Compound	Space group	System	Functional	Bulk modulus K [GPa]	expt.
WP	I41md	-	r2SCAN	256	-
L10 FeNi	P4/mmm	-	r2SCAN	196	-
Ti6Se7S2	R-3	-	r2SCAN	34	-
HgZn2In4Se9	P1	-	r²SCAN+rVV10	38	-
CoTi3Se6S2	C2/m	-	r²SCAN+rVV10	37	-
MgSc2O4	Pbam	-	r2SCAN	170	-
Li8Mn3GeO9	P31m	-	r²SCAN+U	78	-
Nb2AlC MAX phase	P63/mmc	-	r2SCAN	186	bulk modulus 208 GPa (anvil cell compression)
SrMnO2	P63mc	-	r2SCAN	92	-
Fe3Co4	C2/m	-	r2SCAN	198	-
Hf2Ta5W6	R-3m	-	r2SCAN	230	-
MoMn2Co3B3	Pmma	-	r2SCAN	245	-
Mn2TiSe4	Cmmm	-	r2SCAN	52	-
SrSn2As2	R-3m	-	r2SCAN	44	-
Sm2MoMn2FeGe4	P-4m2	-	r2SCAN	101	-
Y2Mg3As2P2	Pm	-	r²SCAN+rVV10	68	-
Cu5FeSc6O13	P3m1	-	r²SCAN+U	155	-
Co2Rh4Be2Al3	I4/mmm	-	r2SCAN	207	-
Ni2Pt3	I4/mmm	-	r2SCAN	240	-
Fe2TiO5	C2/m	-	r²SCAN+U	100	-
CoFe3O6	R3	-	r2SCAN	216	-
Sr2MgP2	Cmc21	-	r²SCAN+rVV10	49	-
Th2FeC2	I4/mmm	-	r2SCAN	130	-
Sr2CoGaO5	Cc	-	r²SCAN+U	117	-
ScMnSi2	Pmmn	-	r2SCAN	108	-
ScIrH3	P-3m1	-	r2SCAN	95	-
LuY7Cu8Ge8	P3m1	without spin polarization	r²SCAN+rVV10	87	-
FePtBe2	I4/mmm	-	r2SCAN	181	-
Tm3ScS6	C2/m	-	r2SCAN	57	-
MnFe2Pd	Immm	-	r2SCAN	153	-
ReN	P-3m1	-	r2SCAN	394	-
Ti5Fe2GeC5	P4/mmm	-	PBEsol	232	-